DFT results

Zr2P2O (space group C2/m), -2% biaxial strain in the (100) plane by PET-MAD-S 1.6 (machine-learned potential) -> volume per atom 18.4 A^3/atom